crystal & space group & theory & result \\
\hline
Cd$_2$(SO$_4$)(OH)$_2$ & P2$_1$/c & r2SCAN meta-GGA & occupation n_4d per Cd atom 9.9; barycentre of the filled part of the Cd 4d band referenced to the valence band edge E$_v$ -5.83 eV; occupation n_1s per H atom 0.3; barycentre of the filled part of the H 1s band referenced to the valence band edge E$_v$ -5.43 eV; occupation n_3p per S atom 1.2; barycentre of the filled part of the S 3p band referenced to the valence band edge E$_v$ -6.25 eV \\
YCu$_2$F$_6$ & C2/m & r2SCAN meta-GGA & Cu magnetic moment 0.43 Bohr magnetons \\